Computed values

| crystal | space group | method | softest optical mode frequency at q = 0 (negative if unstable) [cm⁻¹] |
|---|---|---|---|
| Na$_2$KAsO$_4$ | I$\bar{4}$2m, tetragonal | DFT (PBEsol) | 108.8 |